DFT results

clean (110) surface of GaAs, reaction PH3(g) → PH2* + H* (dissociative adsorption; PH2 goes to the Al atom and H to the As atom) at two bonded surface atoms (bare Al and bare As), 1.35 nm² surface cell by r2SCAN+rVV10 => d(P–Al) at the TS (bond formed) 2.38 Å, d(H–As) at the TS (bond formed) 1.74 Å, d(P–H) at the TS (bond cleaved) 1.84 Å, lower bound on the imaginary frequency of the transition state 865 cm-1